Calculated properties

4H-silicon carbide, C vacancy, 4H, C(k) site, q = +2
functional: HSE06 (partly with r2SCAN force constants) + T-matrix
remark: not checked against measurements; the defect's scattering is probably a little low; a charged defect's resonance can depend on the cell's size; from a small supercell, whose images affect the defect strongly; a lower structure may have been missed; this charge state may not be the stable one
lowest resonant phonon-scattering frequency (sharp or broad, from the scattering phase shifts): 4.7 THz